First-principles data

1. clean (0001) facet of Ru, 1-hexene adsorbed, surface cell area 1.01 nm²: r2SCAN+rVV10 nearest-neighbor distance from the molecule's C to surface Ru 2.14 angstrom, adsorption-induced strain of the molecule's most stretched C–C bond 10 %, net Bader charge of the adsorbed molecule -0.34 e
2. orthorhombic Ba2Pd in Pnma, structure optimized with r2SCAN, axes chosen so that c > a > b: LAK G/A (ballistic) across (111) 0.252 ×10¹⁵ S/m²
3. aqueous cleavage of the Si-Cl bond of Si(OSiH3)(OH)2-Cl (a cluster model of SiO2 with leftover Cl) by water (helped by HF), associative pathway, 3 additional explicit waters, etchant concentration 1 mol/L: LC-ωPBE-D3(BJ)/SMD//B3LYP-D4 (remark: this method missed its lab check) free energy of activation ΔG_act (25 °C, max. rise from reactants or any prior minimum) 50.8 kJ/mol, log10 of the pseudo-first-order Eyring rate constant per bond in s⁻¹ at 25 °C and 1 mol/L etchant 3.9
4. gaseous AsH2(NHMe), name: (methylamino)arsine: ωB97M-V//ωB97X-D3(BJ) (remark: not checked against measurements) ionisation energy (vertical) 9.12 eV, IP_ad 8.23 eV
5. Ti(NCO)4(g) dissociating to Ti(NCO)3(g) and NCO(g): B2GP-PLYP-D3(BJ)//ωB97X-D3(BJ) (remark: not checked against measurements) energy required to break the bond at T = 0 K 4.38 eV
6. ferroelectric Pca2_1 ZrO2(001) film sandwiched between O-terminated RuO2(100) electrodes under short-circuit conditions, 8 cation planes thick, rutile RuO2 strained to fit the film, abrupt single-domain model, polarization counted from cubic fluorite, polarity named as it started: LDA on r2SCAN+rVV10 geometries (remark: not checked against measurements; the film's middle turned into the tetragonal phase; an electrode reconstructed; sensitive to spin) normal component of the electric field within the film (negative if directed against the polarisation) 0.4 MV/cm
7. perovskite CaHfO3, (111) film at -2% biaxial strain, space group P21/c, pseudocubic axes a ≤ b ≤ c: r2SCAN+rVV10 (remark: this method missed its lab check; r2SCAN+rVV10 missed a lab check of how strain shifts anatase's soft mode) frequency of the soft mode polarized along a 92 cm-1, soft-mode frequency (E ∥ b) 202 cm-1, soft-mode wavenumber along c 202 cm-1, soft-mode dielectric strength normalised to the sum over all polar phonons (E ∥ a) 0.18, relative contribution of the soft mode to the lattice dielectric constant along b 0.16, soft-mode dielectric strength normalised to the sum over all polar phonons (E ∥ c) 0.16
8. amorphous In-Ga-Zn oxide (In:Ga:Zn = 10:1:1), In atom (bonded to 5 O; 3.37 Å from the defect) at an O vacancy (charge +2; the missing O was bonded to 4 In; nearest metals In at 2.3 Å, In at 2.4 Å, In at 2.4 Å, In at 2.8 Å and In at 3.4 Å): r²SCAN (remark: not checked against measurements; a learned potential made the glass; without the cell's charged background, about 0.2 eV higher per unit of positive charge; with the core hole its sign may differ) initial-state In 1s core-level binding energy shift relative to the In average in the defect-free film 0.22 eV, initial-state ΔBE(In 1s) vs. the same atom without the defect -0.09 eV
9. bare TiN(100), bis(tert-butylimido)bis(dimethylamido)molybdenum adsorbed on a full inhibitor layer of bis(dimethylamino)dimethylsilane (bound by SiMe2(NMe2)2 → SiC4H12N* + C2H6N*; 1.1 per nm²), less one molecule per cell,, 1.78 nm² cell, gas at 10 Pa: transition-state theory on optB88-vdW//r2SCAN+rVV10 (remark: not checked against measurements; with estimated vibrations) log10 of the equilibrium site occupancy (fraction of sites) by the intact molecule at 250 °C, neglecting reactions 0.0
10. RhSi in Pnma, off-center O on Si's site: GGA-PBEsol (remark: not checked against measurements) formation energy relative to the most stable O site in the extreme Rh-rich limit, where a native defect has zero formation energy 0.00 eV, formation energy relative to the most stable O site in the extreme Si-rich limit, where a native defect has zero formation energy 4.17 eV, relative formation energy of O (most stable site = 0) at chemical potentials midway between the two limits 1.16 eV
11. the gas-phase reaction MgH2 + NH3 → MgH(NH2) + H2: r2SCAN-D4//PBE0-D3(BJ) (remark: not checked against measurements; the barrier from the reactants' complex may be much higher) one-step barrier height in enthalpy at 298 K with respect to the free reactants -9.7 kJ/mol
12. ligand-exchange pathway from WOCl4 + Al(CH3)3 to WO(CH3)Cl3 + Al(CH3)2Cl in the gas phase: PW6B95-D3(BJ)//ωB97X-D3(BJ) (remark: not checked against measurements) relative enthalpy ΔH of the singlet TS in step 2 of 2 at 298 K (separated reactants as zero) -35.4 kJ/mol
13. β-Si3N4, gold in an interstitial position, charge -2, spin 1/2, about Cs symmetry, nucleus: Si with 4 N at 1.74 to 1.79 Å, 2.92 Å from the atom with the most spin: DD-PBE0 on HSE06 geometries (remark: this charge is never the stable one; the isotropic part lacks core polarization) isotropic HFCC of ²⁹Si -10.3 MHz, b(²⁹Si) (A∥ = a + 2b) -0.69 MHz
14. InGaZnO4 in the amorphous phase, Ga atom (bonded to 4 O; to 5 O without the defect; 3.60 Å from the defect) at interstitial H (charge -1; as a hydroxyl; nearest metals Ga at 2.4 Å, Ga at 2.6 Å, Zn at 2.9 Å, In at 2.9 Å and Zn at 3.0 Å): r²SCAN (remark: not checked against measurements; a learned potential made the glass; it may ionize in a larger cell; metals trap two of the electrons, and in HSE06 such forms are almost never as stable as charge +1; includes a lasting rearrangement of the glass; without the cell's charged background, about 0.2 eV higher per unit of positive charge; with the core hole its sign may differ) initial-state Ga 1s core-level binding energy shift relative to the Ga average in the defect-free film -0.13 eV, initial-state ΔBE(Ga 1s) vs. the same atom without the defect 0.30 eV
15. SrVO3/t-PbTiO3 (P4mm)/SrVO3 (001) junction with VO2-terminated electrodes at zero bias (short circuit), 17 cation planes thick, ending in PbO, cubic perovskite SrVO3 strained to fit the film, abrupt single-domain model, planes counted from the interface that the polarization points away from: r2SCAN+rVV10 (remark: not checked against measurements) out-of-plane polar cation–anion displacement δz in cation plane 7 0.35 angstrom, out-of-plane polar cation–anion displacement δz in cation plane 8 0.27 angstrom, out-of-plane polar cation–anion displacement δz in cation plane 9 0.35 angstrom, out-of-plane polar cation–anion displacement δz in cation plane 10 0.27 angstrom, out-of-plane polar cation–anion displacement δz in cation plane 11 0.35 angstrom, out-of-plane polar cation–anion displacement δz in cation plane 12 0.27 angstrom
16. amorphous In-Zn oxide (In:Zn = 5:1), H atom (neighbours Zn at 1.73 Å (which has 3 O), In at 1.95 Å (5 O); nearest O at 2.72 and 2.74 Å) at an O vacancy holding two H (charge +2; as one H on metal and a hydroxyl; the missing O was bonded to 4 In and 1 Zn; nearest metals Zn at 2.0 Å, In at 2.3 Å, In at 2.6 Å, In at 2.7 Å and In at 2.8 Å): HSE06 on r2SCAN geometries (remark: such values missed their lab check, which had only other elements; a learned potential made the glass) ²H quadrupolar coupling constant (C_Q) 0.046 MHz, electric field gradient asymmetry parameter 0.59
17. 4-atom Mo cluster on the bare TiC(100) surface, most favorable adsorption geometry found, cluster unreacted with the surface: r2SCAN+rVV10 (remark: this method missed its lab check) energy released per atom when isolated adatoms aggregate into the cluster (positive if exothermic) 1.17 eV, ΔE per atom relative to bulk metal 1.51 eV, mean adsorption energy per atom relative to free atoms (positive = exothermic) 4.47 eV, dissociation energy into adsorbed 2-atom and 2-atom clusters 3.16 eV
18. first transition state in the aqueous oxidation of the Si-As bond of Si(OH)3-AsH2 (a cluster model of arsenic-doped silicon) by peracetic acid, 3 further explicit waters, etchant at 1 mol/L, multistep oxidation; at this point: As-O forms and O-O breaks: ωB97M-V/SMD//B3LYP-D4 Wiberg bond order (WBO) of the silicon–arsenic bond to the leaving group 0.85, IAO partial charge of the central Si 1.65 e, net atomic charge of the leaving As from IAO population analysis -0.02 e
19. the gas-phase ion-pair formation e⁻ + OtBu → Me2CO⁺ + CH3⁻ + e⁻, parent molecule: tert-butoxyl radical: PBE0-D3(BJ)//ωB97X-D3(BJ) (remark: not checked against measurements) thermochemical threshold at 0 K 9.68 eV
20. N vacancy near the Si3N4/GaN interface, polar faces of GaN, 1.4 Å into the amorphous Si3N4 from interface 2, the N face, (000-1), of GaN against Si3N4, total charge +1, reaction: the N vacancy + H2 → 2 H on its cations: r2SCAN + transition-state theory with a kT/h prefactor (remark: one path at one site in one model; the bonds that change differ from those named; the reactants have a lower arrangement; not checked against measurements) log10 of the forward rate constant (s⁻¹) from the ZPE-corrected barrier at 125 °C 4.5, log10 of the forward rate constant (s⁻¹) from the ZPE-corrected barrier at 400 °C 8.2
21. dissociation of adsorbed SiHN(C(CH3)(NCH(CH3)2))(CH(CH3)2) into adsorbed iPr-amd and adsorbed SiH on Ni/Si-terminated NiSi(111), iPr-amd: N,N'-diisopropylacetamidinate: r2SCAN+rVV10//rev-vdW-DF2 (remark: not checked against measurements; the surface itself rearranges) reaction energy relative to isolated adsorbed species, without coadsorbate interactions -0.86 eV
22. amorphous In-Ga-Zn-O (In:Ga:Zn = 2:1:2), Zn atom (bonded to 4 O at 1.91 to 2.07 Å), quenched sample no. 1, free of defects: r²SCAN (remark: such values missed their lab check; a learned potential made the glass) C_Q (e²qQ/h) of ⁶⁷Zn 21.0 MHz, electric field gradient asymmetry parameter 0.46
23. B33 HfPt in Cmcm, geometry optimized at the r²SCAN level, axis convention a < c < b: LAK + Boltzmann transport with a constant mean free path (remark: the same calculation in r2SCAN missed its lab check; the lattice has imaginary phonons at 295 K in one or more functionals) ordinary Hall coefficient R0 at 295 K in a weak field parallel to a (negative for electron-like carriers) -1.40 ×10⁻¹⁰ m³/C, ordinary RH (B ∥ b, B → 0, 295 K) -0.481 ×10⁻¹⁰ m³/C, initial slope dρ_H/dB of the ordinary Hall resistivity at 295 K for B ∥ c (negative if electron-like) -0.152 ×10⁻¹⁰ m³/C, 295 K ordinary Hall coeff. (low field, avg. over directions, − for electrons, + for holes) -0.677 ×10⁻¹⁰ m³/C
24. gaseous SiI3N(C(CH3)(NCH(CH3)2))(CH(CH3)2): PBE0-D3(BJ) shortest C-H distance 1.080 angstrom, longest C–H bond distance 1.09 angstrom, nearest-neighbour C–C distance 1.480 angstrom, longest C-C bond length 1.52 angstrom, shortest C-N distance 1.300 angstrom, longest C–N bond distance 1.45 angstrom
25. HF-promoted aqueous hydrolysis of the Si-Si bond of SiH2(SiH3)-SiH3 (Si cluster model), extra explicit H2O: 3, etchant: 1 mol/L, pathway: direct, no adduct: LC-ωPBE-D3(BJ)/SMD//B3LYP-D4 (remark: this method missed its lab check) Gibbs free energy of the reactant complex relative to the separated reactants at 25 °C 29.1 kJ/mol, activation free energy with respect to the isolated reactants at 25 °C (Si–Si scission with Si–O formation and 4 H transfers) 150.5 kJ/mol, Gibbs free energy of the product complex relative to the separated reactants at 25 °C -26.9 kJ/mol
26. amorphous In-Ga-Zn-O (In:Ga:Zn = 2:1:1), In atom (bonded to 5 O; to 6 O without the defect; 3.22 Å from the defect) at interstitial H (charge +1; as a hydroxyl; nearest metals Ga at 2.5 Å, In at 2.6 Å, In at 2.6 Å, Zn at 2.8 Å and In at 2.9 Å): LAK on r2SCAN geometries (remark: such values missed their lab check, which had only other elements; a learned potential made the glass) ¹¹⁵In NQCC (C_Q) 390 MHz
27. Ir(CH2CHCH2)* → Ir* + CH2CHCH2* on the Si-terminated IrSi(011) surface (b < a < c): harmonic transition-state theory on r2SCAN+rVV10//rev-vdW-DF2 (remark: the same calculation in rev-vdW-DF2 missed its lab check on barriers; the surface itself rearranges; the barrier may be far too high, as the path may not begin at the reactant's lowest pose) log10(kf/s⁻¹) at 200 °C -5.9, log10(kf/s⁻¹) at 300 °C -2.6, log10(kf/s⁻¹) at 400 °C -0.3, log10(k_rev/s⁻¹) at 300 °C, per site at unit coverages 4.7
28. HF + SiF3(GeH3) → SiF4 + GeH4 (in water), in pure water, 1 M undissociated molecules, continuum solvation only: ωB97M-V/SMD//B3LYP-D4 (remark: checked against only a few measurements; the continuum hydrates HF too weakly) reaction free energy at 25 °C -112.9 kJ/mol, electronic energy of reaction -106.6 kJ/mol
29. reaction Rh(C2H4)2(Cp)* → Rh(C2H4)2* + (Cp)* on Rh(111): r2SCAN+rVV10//rev-vdW-DF2 (remark: the same calculation in rev-vdW-DF2 missed its lab check; the path may rise further; only an estimate, as no saddle converged; the slab's lower magnetic state isn't used) intrinsic activation energy of the surface step, from the adsorbed reactant 0.61 eV, energy of the activated complex relative to the reactant in the gas phase -1.16 eV
30. 4H-SiC in P63mc, chromium-for-carbon substitution, polytype 4H, k site, q = +1, 3 unpaired e⁻, off-site Cr_i-V_C-like configuration, carrier scattering excluded, N_def = 1E20/cm³, directional avg.: r2SCAN + T-matrix and Boltzmann transport (remark: this method missed its lab check on dopants that give free carriers; the defect's scattering is probably a little low; leaves out scattering by the defect's spin or reorientation) κ_lat(200 K) 257 W/m·K, κ_lat(400 K) 113 W/m·K, κ_lat(600 K) 78.4 W/m·K
31. gaseous PdI, name: palladium monoiodide: ωB97M-V//ωB97X-D3(BJ) (remark: not checked against measurements; includes a large, rough spin-orbit shift; a ground state's spin is unsure) IP_ad 8.65 eV
32. zinc blende GaN with Ca on 8.33% of the cation sites and Ge on 8.33% of the cation sites, stress-free, one quasi-random Ga40Ca4Ge4N48 cell: LDA (remark: not checked against measurements) E − Ewz 2.0 meV per formula unit